With HSE06 hybrid DFT, we obtain for hexagonal AcPdP [P-6m2, no. 187] a calculated energy gap of 0.0 eV.

With HSE06 hybrid DFT, we obtain for rhombohedral Fr2Hf(BO3)2 [R-3m, no. 166] a calculated energy gap of 4.3 eV.

Calculations on orthorhombic Mn2(SO3)(OH)2 [Pnma, no. 62] with HSE06 hybrid DFT yield a calculated energy gap of 5.1 eV.

With HSE06 hybrid DFT, we obtain for inverse spinel magnesium ferrite [Imma, no. 74] a calculated energy gap of 2.7 eV.

With HSE06 hybrid DFT, we obtain for monoclinic CrTiS4 [C2/m, no. 12] a calculated energy gap of 0.0 eV.

Calculations on triclinic Sr7V4Te12O41 [P-1, no. 2] with r2SCAN meta-GGA yield a calculated energy gap of 3.0 eV.

Calculations on Ag2Bi2O2SeS [P4mm] with HSE06 hybrid DFT yield a calculated energy gap of 1.2 eV.

With HSE06 hybrid DFT, we obtain for rhombohedral MgMnO2 [R-3m, no. 166] a calculated energy gap of 3.6 eV.